hydroxyl-covered monoclinic ZrO2(-111) with a bridging OH density of 4.5 × 10¹⁴ cm⁻², C atom (bonded to 2 H, N and C; one of 4 alike) of intact adsorbed Hf(NEtMe)4, coverage 0.75 per nm² by HSE06 ΔSCF on r2SCAN+rVV10 geometries (remark: not checked against measurements; at best metastable, as a reacted form is lower; a bond of the surface opens) → shift in C 1s core binding energy relative to carbon attached to 2 H, N and another C in Hf(NMeEt)4 gas -1.17 eV
amorphous gallium-zinc oxide (1:5 Ga:Zn), O atom (bonded to 4 Zn at 1.91 to 2.01 Å), defect-free, quenched sample 5 by LAK on r2SCAN geometries (remark: such values missed their lab check; a learned potential made the glass; the sign means little, as η is near 1) → ¹⁷O quadrupole coupling constant (C_Q) -1.11 MHz
F/1H-WSe2 (one F atom, free-standing monolayer, one top-side V_Se) by rev-vdW-DF2 on r2SCAN+rVV10 geometries (remark: barely checked against measurements) → energy released on binding the free atom at its most stable site 4.26 eV, adsorption energy referenced to ½ F2, at the deepest site -3.09 eV, ΔE vs a pristine-sheet adatom (deepest site) -2.32 eV
atom of fluorine bound to the aluminum-terminated (110) face of Al3Ta already covered with 2.9 iodine atoms per square nanometer, 1.4 nm² cell by rev-vdW-DF2 (remark: this method missed its lab check on clean surfaces) → chemisorption or physisorption energy (negative if bound) -5.42 eV, ΔΔE_ads vs. clean surface (positive = weaker binding) 0.17 eV
initially bare diamond(100), with symmetric dimers (2×1), then modified (added F: 15.8 per nm²), recoil ejection of F from the surface, kick along the outward normal to the F atom, which has 1 F-C bond to the surface and is outermost, 1.01 nm² cell at 0 K, one trajectory after a recoil of 5.482 eV by r2SCAN molecular dynamics → max. F restoring force 4.81 eV/Å, outward normal displacement of F at peak force 0.44 angstrom, zenith angle of the direction of travel as the ejected F clears the surface 27 °, lateral kinetic energy of the F atom as it clears the surface 0.06 eV, kinetic energy in the slab upon escape of the fluorine atom 0.32 eV, max atomic displacement (slab atoms, at the time of F escape) 0.23 angstrom
the aqueous equilibrium [Au(C2H3N3)(H2O)]⁺ + C2H3N3 ⇌ [Au(C2H3N3)2]⁺ + H2O, ligand, in any protonation state: 1,2,4-triazole by PBE0-D3(BJ)/SMD//B3LYP-D4 with no outer waters (remark: the same calculation in ωB97M-V/SMD missed its lab check; the method's mean absolute error on like measurements is 10.0 log units) → binding constant expressed as log10 K at 25 °C 9.2
wurtzite ZnO, complex of Cu incorporated on the Zn sublattice and Sn incorporated on the Zn sublattice, charge +2, spin 1/2, about C1 symmetry, nucleus: O with 1 Cu at 1.90 Å and 3 Zn at 1.97 to 2.00 Å, 1.9 Å from the atom with the most spin by HSE06 → ¹⁷O A-tensor eigenvalue of smallest magnitude 0.03 MHz, ¹⁷O A-tensor eigenvalue of intermediate magnitude 0.95 MHz, ¹⁷O principal hyperfine coupling constant (largest in magnitude) -28.8 MHz, A_iso^core(¹⁷O) 7.65 MHz
reaction of adsorbed Co(tmeda)(C2H5)Cl with adsorbed H to give adsorbed Co(tmeda)Cl and adsorbed C2H6 on Co(0001), tmeda: tetramethylethylenediamine by harmonic transition-state theory on r2SCAN+rVV10//rev-vdW-DF2 (remark: the same calculation in rev-vdW-DF2 missed its lab check on barriers; its magnetic state may differ from rev-vdW-DF2's; the barrier may be far too high, as the path may not begin at the reactant's lowest pose; further bonds break past the saddle) → common logarithm of the rate constant of the forward reaction in s⁻¹ per site, at 200 °C and unit coverages -4.0, common logarithm of the rate constant of the forward reaction in s⁻¹ per site, at 300 °C and unit coverages -1.2, common logarithm of the rate constant of the forward reaction in s⁻¹ per site, at 400 °C and unit coverages 0.8
Ta substituting for Si at the (113) twin boundary in C54 TiSi2, 2.79 solute atoms per nm², with a the shortest axis and c the longest by r2SCAN → min. Ta-Si interatomic distance, d_min 2.69 angstrom, min. Ta-Ti interatomic distance, d_min 2.80 angstrom, Bader partial charge on the Ta solute 0.59 e, extra boundary-normal displacement of the grains compared with the clean boundary (positive = expansion) 0.15 angstrom
the reaction NH3* → NH2* + H* on Ru(10-15) precovered with 1.8 (EtCp) per nm², 1.69 nm² cell by harmonic transition-state theory on rev-vdW-DF2 (remark: this method missed its lab check on clean surfaces' barriers; any barrier to entering the layer is left out) → log10(s_r) at 300 °C, with s_r the reactive sticking coefficient without blocking by the layer -0.8
amorphous gallium-zinc oxide (2:1 Ga:Zn), O atom (bonded to 3 Ga; 2.81 Å from the defect) at an O vacancy (charge 0; the missing O was bonded to 2 Ga and 1 Zn; nearest metals Zn at 1.6 Å, Ga at 1.7 Å, Ga at 2.4 Å, Ga at 3.1 Å and Ga at 3.2 Å) by LAK on r2SCAN geometries (remark: such values missed their lab check; a learned potential made the glass) → ¹⁷O quadrupole coupling constant (C_Q) 5.33 MHz
gas-phase ligand exchange TaCp(CO)4 + AlCl3 → TaCl(CO)4 + AlCpCl2 by ωB97X-D3(BJ) → molar reaction entropy Δ_rS at T = 298 K and p = 1 bar 16.1 J/(mol K), zero-point vibrational energy contribution to the heat of reaction -0.9 kJ mol⁻¹